Simulation summary

1. AlSc6YN8 in Cmmm: DFT (PBEsol) shear modulus (Hill average) 150.5 GPa, Young's modulus (Hill average) 363.8 GPa, Poisson's ratio (Hill average) 0.209, longitudinal speed of sound in a polycrystal 9.422 km/s, transverse speed of sound in a polycrystal 5.715 km/s, elastic Debye temperature 840.1 K
2. In2P2S2Te5Se in P1: PET-OMAD-S+D3(BJ) (machine-learned potential) shear modulus (Hill average) 11.85 GPa, Young's modulus (Hill average) 30.98 GPa, highest zone-centre vibration of the computed cell 500.1 cm⁻¹, energy of mixing from InPSSe3 and InPSTe3 in the P1 structure 9.059 meV/atom, Poisson's ratio (Hill average) 0.307, longitudinal speed of sound in a polycrystal 2.815 km/s
3. Ni3La2Ge in P-6m2: SevenNet-l3i5 (machine-learned potential) shear modulus (Hill average) 15.82 GPa, Young's modulus (Hill average) 44.89 GPa, elastic constant C11 129.1 GPa, elastic constant C12 100.1 GPa, elastic constant C13 77.14 GPa, elastic constant C33 93.90 GPa
4. LiHfRhSi in F-43m: PET-OMAD-S (machine-learned potential) shear modulus (Hill average) 61.91 GPa, Young's modulus (Hill average) 163.6 GPa, elastic constant C11 199.7 GPa, elastic constant C12 129.3 GPa, elastic constant C44 90.35 GPa, Poisson's ratio (Hill average) 0.322
5. KGaS2 (potassium thiogallate) in I4/mcm: PET-MAD-S 1.6 (machine-learned potential) shear modulus (Hill average) 21.53 GPa, Young's modulus (Hill average) 52.67 GPa, elastic constant C11 56.25 GPa, elastic constant C12 14.73 GPa, elastic constant C13 10.61 GPa, elastic constant C33 111.7 GPa
6. orthorhombic CaCl2 in Pnnm: PET-OMAD-S (machine-learned potential) shear modulus (Hill average) 11.70 GPa, Young's modulus (Hill average) 31.04 GPa, Poisson's ratio (Hill average) 0.327, longitudinal speed of sound in a polycrystal 4.525 km/s, transverse speed of sound in a polycrystal 2.295 km/s, elastic Debye temperature 253.3 K
7. MgAu2SiO4 in C2/m: DFT (PBEsol) shear modulus (Hill average) 67.59 GPa, Young's modulus (Hill average) 179.3 GPa, Poisson's ratio (Hill average) 0.326, longitudinal speed of sound in a polycrystal 5.272 km/s, transverse speed of sound in a polycrystal 2.677 km/s
8. ZrScS in P4/nmm: SevenNet-0 (machine-learned potential) shear modulus (Hill average) 28.79 GPa, Young's modulus (Hill average) 78.43 GPa, elastic constant C11 121.1 GPa, elastic constant C12 82.70 GPa, elastic constant C13 69.75 GPa, elastic constant C33 172.4 GPa